Calculated properties

amorphous InGaZnO4 (cooled at 3 K/ps), Zn atom (bonded to 4 O; 2.07 Å from the defect) at an O vacancy (charge +2; the missing O was bonded to 1 In, 1 Ga and 2 Zn; nearest metals Zn at 2.1 Å, Zn at 2.3 Å, In at 2.5 Å, Zn at 3.0 Å and Ga at 3.1 Å) / r²SCAN (remark: such values missed their lab check; a learned potential made the glass; includes a lasting rearrangement of the glass) / zinc-67 quadrupolar coupling C_Q: 35.2 MHz / electric field gradient asymmetry parameter: 0.62